Simulation summary

NbW2Mo (space group Fm-3m) by PET-OMAD-S (machine-learned potential) → bulk elastic modulus 250 GPa
BaCuCrTe$_3$ (space group #11), (010) surface plane, film thickness 4.2 Å by GGA-PBEsol → total magnetic moment per atom 0.50 μB/atom
Y$_5$IrZn$_4$ (space group #123), $\mathrm{Zn_{Y}}^{×}$ defect (site 3 of 3), 40-atom simulation cell by r²SCAN → D(E) averaged from about 0.4 eV below to about 0.4 eV above E$_F$ 0.662 states/eV per atom
Ti2WNi (space group P4/mmm), (110) surface, 4.4 Å film by HSE (remark: doubtful: it includes the strain energy of another functional's geometry) → γ$_{surf}$ 2.40 J/m2
Hf$_3$VS$_2$Se$_6$ (space group #8) by r²SCAN+D3(BJ) → formation energy per atom -1.41 eV/atom
hexagonal diamond Si (space group P63/mmc), (10-11) surface, 13.2 Å film, hydrogen-capped by HSE12s → ionization potential 4.93 eV
Sc$_4$GeCBi (space group #11), $\mathrm{Au_{Bi}}$ defect, 1 in every 4 substituted by GGA-PBEsol → D(E) averaged from about 0.4 eV below to about 0.4 eV above E$_F$ 0.478 states/eV per atom
Ta3Si (space group I-4), (110) surface, 14.4 Å film by r²SCAN → calculated band gap 0.00 eV; vs experimental value: bulk Ta3Si (A15, Pm-3n): band gap = 0 eV (a metal, no gap)
ZrTiV$_2$N$_4$ (space group #166) by optB88-vdW → D(E) averaged from about 0.4 eV below to about 0.4 eV above E$_F$ 0.663 states/eV per atom
SrTeF$_6$ (space group #12), (010) surface plane, film thickness 9.5 Å by r²SCAN+D3(BJ)+SOC → calculated min. direct gap 3.489 eV
Mg$_2$Cd$_5$STe$_6$ (space group #8), $\mathrm{H_{i}}^{×}$ defect, 28-atom simulation cell by HSE → calculated widest DOS gap near the Fermi level E$_F$ 1.379 eV, calculated HOMO-LUMO energy gap ΔE$_{HL}$ 0.000 eV
LaYP2 (space group P4/mmm), neutral P vacancy (next to 4 La and 2 Y), 32-atom cell by LDA → D(E) averaged from about 0.4 eV below to about 0.4 eV above E$_F$ 0.261 states/eV per atom
AsPSe$_3$ (space group #12) by rev-vdW-DF2 (remark: doubtful: the cell and its end members may not have kept one structure) → mixing enthalpy with respect to C2/m P$_2$Se$_3$ and C2/m As$_2$Se$_3$ 7.067 meV per atom
Pd$_6$CuGa$_5$ (space group #10), (001) surface plane, film thickness 18.4 Å by HSE → work function 4.73 eV
Al2Fe25 (space group I4/mmm), middle pair by HSE12s (remark: doubtful: it includes the strain energy of another functional's geometry) → E(pair) − E(isolated defects) 76.10 eV
Tl$_5$Se$_2$I (space group #140), $\mathrm{V_{Se}}^{×}$ defect, 32-atom simulation cell, with respect to the elemental phases by HSE (remark: doubtful: it includes the strain energy of another functional's geometry) → ΔE$_f$ 2.32 eV